Calculated properties

- TiO2 in the rutile structure with B on 1 of the Ti sites and F on 1 of the O sites in 8 formula units, lowest arrangement found, stress-free, space group P1, the ideal rutile cell's axes a ≤ b: PBEsol on r²SCAN+rVV10 geometries (remark: not checked against measurements) average boron Born charge along a 3.32 e, average Born effective charge of B along the b axis 1.43 e, mean boron Born dynamical charge along c 3.66 e, average titanium Born charge along a 5.65 e, average Born effective charge of Ti along the b axis 5.70 e, mean titanium Born dynamical charge along c 6.88 e